DFT results

Cu(100) (clean surface), ordered monolayer of the carboxylic acid C3H6O2 (R-COOH → RCOO* + ½ H2, R = ethyl), areal density 3.94 nm⁻², 1-molecule supercell by optB88-vdW on rev-vdW-DF2 geometries (remark: not checked against measurements; noisy by about 0.05 eV) => WF of the uncoated surface 4.82 eV